First-principles data

Zr8C5N (space group Immm) by DFT (r2SCAN) => near-Fermi-level density of states (DOS, window half-width ≈ 0.4 eV) 0.353 states/eV per atom, energy of mixing ΔE_mix (reference states: Zr4N3 and Zr4C3, both in space group Cmmm) -13.24 meV/atom
Sc2AgZn (space group Pmma) by DFT (LDA) => near-Fermi-level density of states (DOS, window half-width ≈ 0.4 eV) 0.944 states/eV per atom
Mg15Rh3Cu2Hg (space group C2/m) by hybrid DFT (HSE06) => near-Fermi-level density of states (DOS, window half-width ≈ 0.4 eV) 0.359 states/eV per atom, energy of mixing ΔE_mix (reference states: Mg5RhCu and Mg5RhHg, both in space group P4/mmm) 3.378 meV/atom
NbMoGe4 (space group C2/m), Cr_Mo, 1 out of 6 by HISS => near-Fermi-level density of states (DOS, window half-width ≈ 0.4 eV) 0.246 states/eV per atom